DFT results

- Si3Ge (P-4m2) with a substitutional Tl concentration of 7.5×10²⁰/cm³ (2.08% of Si lattice sites), ordered alloy, periodic neutral dopants, 2Si+2Ge neighbor site, undoped r2SCAN lattice parameters, site sym. mm2, w/o SOC: HSE06 on r²SCAN geometries (remark: not checked against measurements; another form is close in energy, and other methods may prefer it) shift of the valence band edge on doping (aligned at the host's cores) 0.236 eV, spectral weight kept by the valence band edge 85 %, share of the valence band edge on Tl 6.4 %, shift of the conduction band edge on doping (aligned at the host's cores) 0.046 eV, spectral weight kept by the conduction band edge 96 %, share of the conduction band edge on Tl 1.0 %
- Be-substituted GaP (F-43m, Ga-site dopant fraction 6.25%, dopant concentration 1.5×10²¹ cm⁻³), regularly spaced neutral dopants, constrained to the pristine r2SCAN cell, no SO coupling: LAK on r²SCAN geometries (remark: not checked against measurements) shift of the valence band edge on doping (aligned at the host's cores) 0.100 eV, spectral weight kept by the valence band edge 99 %, share of the valence band edge on Be 1.2 %, shift of the conduction band edge on doping (aligned at the host's cores) 0.106 eV, spectral weight kept by the conduction band edge 98 %, share of the conduction band edge on Be 1.1 %